Relaxed structures from a DFT study of the reaction Sc(N(CH3)2)3* → Sc(CH3NCH2)(N(CH3)2)2* + H* on Al/Sc-terminated Al3Sc(111) precovered with 15.3 Al per nm²

They can include metastable forms and reference structures, such as a clean host or a free molecule. Learned potentials proposed many of the starting structures, and made any amorphous part.

A slab (Al115Sc28), relaxed in rev-vdW-DF2 with the first 56 atoms held:
143
Lattice="15.3199 0 0 -7.66 13.2674 0 0 0 30" pbc="T T F"
Sc 0 0 6
Al 7.66 0 6
Al 2.736 0.948 6
Al 10.396 0.948 6
Sc 5.471 1.895 6
Al 13.131 1.895 6
Al 0.547 2.843 6
Al 8.207 2.843 6
Al 3.283 3.791 6
Sc 10.943 3.791 6
Al -1.641 4.738 6
Al 6.019 4.738 6
Sc 1.094 5.686 6
Al 8.754 5.686 6
Al -3.83 6.634 6
Al 3.83 6.634 6
Al -1.094 7.581 6
Sc 6.566 7.581 6
Al 1.641 8.529 6
Al 9.301 8.529 6
Sc -3.283 9.477 6
Al 4.377 9.477 6
Al -0.547 10.424 6
Al 7.113 10.424 6
Al -5.471 11.372 6
Sc 2.189 11.372 6
Al -2.736 12.32 6
Al 4.924 12.32 6
Al 6.019 0.316 8.364
Al 13.678 0.316 8.364
Al 1.094 1.264 8.364
Sc 8.754 1.264 8.364
Al 3.83 2.211 8.364
Al 11.49 2.211 8.364
Sc -1.094 3.159 8.364
Al 6.566 3.159 8.364
Al 1.641 4.107 8.364
Al 9.301 4.107 8.364
Sc 4.377 5.054 8.364
Al 12.037 5.054 8.364
Al -0.547 6.002 8.364
Al 7.113 6.002 8.364
Al 2.189 6.95 8.364
Sc 9.848 6.95 8.364
Al -2.736 7.897 8.364
Al 4.924 7.897 8.364
Sc 0 8.845 8.364
Al 7.66 8.845 8.364
Al -4.924 9.793 8.364
Al 2.736 9.793 8.364
Al -2.189 10.74 8.364
Sc 5.471 10.74 8.364
Al 0.547 11.688 8.364
Al 8.207 11.688 8.364
Sc -4.377 12.636 8.364
Al 3.283 12.636 8.364
Sc 12.036 0.637 10.736
Al -0.544 1.598 10.727
Al 9.858 2.539 10.749
Al 5.453 6.312 10.723
Al 8.22 7.261 10.719
Al -4.378 8.201 10.736
Sc 3.286 8.216 10.723
Al -1.64 9.144 10.723
Al 6.012 9.18 10.698
Al 1.075 10.08 10.714
Al -3.834 11.067 10.74
Al 3.823 11.06 10.701
Al 6.555 12.002 10.715
Al -6 12.953 10.726
Al 1.628 12.963 10.712
Al 4.401 0.635 10.762
Al 7.126 1.576 10.769
Sc 2.206 2.528 10.754
Al 4.933 3.479 10.755
Al 12.612 3.478 10.77
Al 0.02 4.431 10.829
Sc 7.665 4.42 10.758
Al 2.733 5.373 10.81
Al 10.409 5.366 10.766
Sc -2.178 6.308 10.785
Al 0.557 7.239 10.808
Sc 8.757 10.108 10.756
Sc -1.088 11.994 10.762
Sc 6.547 7.638 12.968
Sc -3.313 9.475 13.039
Sc 2.151 11.38 12.976
Sc 7.657 13.257 12.999
Al 10.39 0.903 13.107
Al 13.167 1.872 13.128
Sc 10.971 3.768 13.145
Al 6.027 4.811 13.108
Al 1.657 8.547 13.113
Al 4.365 9.525 13.122
Al -0.554 10.363 13.119
Al 7.081 10.445 13.141
Al 2.753 0.913 13.165
Sc 5.541 1.919 13.163
Al 0.577 2.794 13.164
Al 8.255 2.86 13.214
Al 3.356 3.795 13.184
Al 8.749 5.733 13.181
Al 3.852 6.671 13.165
Al 11.474 6.651 13.196
Al -1.07 7.609 13.223
Al 9.276 8.512 13.156
Al -5.474 11.409 13.181
Al -2.737 12.312 13.196
Al 4.903 12.303 13.155
Al 7.698 0.023 13.265
Al -1.652 4.715 13.324
Sc 1.129 5.64 13.417
Al 2.814 9.924 15.405
Al 0.457 11.393 15.437
Al 13.578 0.247 15.461
Al 1.065 1.185 15.464
Al 10.059 2.035 15.546
Al 6.945 6.1 15.455
Al 4.925 8.153 15.475
Al 7.503 8.938 15.499
Al -5.205 9.823 15.534
Al 7.999 11.692 15.514
Al 3.203 12.634 15.527
Al 6.019 0.063 15.577
Al 3.845 1.588 15.562
Al 5.141 3.958 15.555
Al 9.142 4.527 15.596
Al 11.746 5.323 15.627
Al -3.193 8.002 15.589
Al -2.645 10.864 15.587
Al 12.585 2.731 15.669
Al -0.309 3.698 15.689
Al 2.3 3.662 15.735
Al -0.973 6.356 15.732
Al 1.466 7.689 15.685
Al -0.793 9.078 15.736
Al 7.306 2.507 15.823
Al 9.543 7.153 15.831
Al 5.381 10.848 15.778
Al 3.512 6.018 15.921
Al -4.784 12.435 15.999
Al 8.461 0.3 16.807
Al 1.113 5.53 17.2
